First-principles data

Compound	Space group	Case	Theory	Remark	Result
(0001) Fe4AlGe surface	P3m1	slab: large	RPBE	-	ΔE_O (RPBE) -0.792 eV
(110) Zn15PbGe16As8P24 surface	P1	-	r²SCAN	may be polar	surface energy 0.8 J/m2
CaGe3O4	P-62c	-	r²SCAN	-	calculated minimum vertical gap between the valence and conduction bands 2.58 eV
Zn2BeO3	Cc	-	r²SCAN	-	shear modulus μ 69 GPa; Young's modulus (Y) 181 GPa
V36Rh17PdC18	P-6m2	-	r²SCAN	-	K_0 257 GPa
TaRhSi	Pnma	-	r²SCAN	-	signed spin polarisation of the current (majority +, minority −) 0.00 %; min. plasma freq. over all directions 1.60 eV; largest principal plasma frequency 1.95 eV; bulk resistivity times mean free path, ρ_0λ 53.3 10⁻¹⁶ Ω m²; ρλ along the best axis 42.5 10⁻¹⁶ Ω m²; resistivity–mean free path product along the least favorable axis 61.1 10⁻¹⁶ Ω m²
Ba2OI2	Ibam	-	HSE06	-	calculated bandgap 4.2 eV
Ni2TiSi	Fm-3m	-	r²SCAN	-	K_0 208 GPa